Crystal & Space group & Theory & Remark & Formation enthalpy [eV/atom] \\
\hline
CuCrTe4 & P2/m, #10 & HSE06 & - & -0.24 \\
Al3GaAs3Sb & P3m1, #156 & SCAN & - & -0.41 \\
TiSnO3 & P21/m, #11 & rVV10 & - & -2.51 \\
Mg5S2SeTe2 & R3m, #160 & HSE06 & - & -1.28 \\
Cs2BaCl4 & I4/mmm & PBEsol+D3 & - & -2.51 \\
InGaAsBi & P3m1 & PBEsol & - & -0.06 \\
ordered Ga0.5Al0.5As & P2/m, #10 & PBEsol & - & -0.17 \\
Sc2YLaSb2 & Imma, #74 & rSCAN & doubtful: it includes the strain energy of another functional's geometry & -1.00 \\